First-principles data

In-Ga-Zn oxide (amorphous, 4:1:1 metal atomic ratio), Zn atom (bonded to 4 O; 3.20 Å from the defect) at interstitial H (charge -1; as a hydroxyl; nearest metals Zn at 2.2 Å, In at 2.4 Å, In at 2.6 Å, Ga at 2.7 Å and Zn at 3.2 Å) by LAK on r2SCAN geometries (remark: such values missed their lab check; a learned potential made the glass; the structure isn't a minimum in HSE06; metals trap two of the electrons, and in HSE06 such forms are almost never as stable as charge +1; includes a lasting rearrangement of the glass) => ⁶⁷Zn quadrupolar coupling constant C_Q 27.2 MHz
t-phase HfO2 (space group P42/nmc) with 12.5 cation% Ga and 12.5 cation% Ta, fully relaxed Hf24Ga4Ta4O64 supercell, one special quasi-random structure by DFT-HSE06 (remark: not checked against measurements; the tetragonal cell is distorted, and is tetragonal only on average) => calculated energy band gap (counting any defect levels) 5.64 eV
a-In-Ga-O (cation ratio In:Ga = 2:1), O atom (neighbours In at 2.08 Å (which has 5 O), In at 2.10 Å (6 O), In at 2.24 Å (6 O); 2.49 Å from the defect) at an O vacancy (charge 0; the missing O was bonded to 4 In; nearest metals In at 1.9 Å, In at 2.1 Å, In at 2.2 Å, In at 2.6 Å and In at 3.6 Å) by LAK ΔSCF on r2SCAN geometries (remark: not checked against measurements; a learned potential made the glass; it may ionize in a larger cell) => O 1s binding energy relative to the average for oxygen in the defect-free film -0.26 eV
tetragonal P42/nmc phase of Hf0.5Zr0.5O2 with 6.25% of the O sublattice left vacant without charge compensation, fully relaxed Hf16Zr16O60 supercell, one special quasi-random structure by r2SCAN+rVV10 => Hf effective coordination number 6.5, mean Hf bond length 2.133 Å, Zr effective coordination number 6.2, mean Zr bond length 2.161 Å, O effective coordination number 3.4, mean O bond length 2.146 Å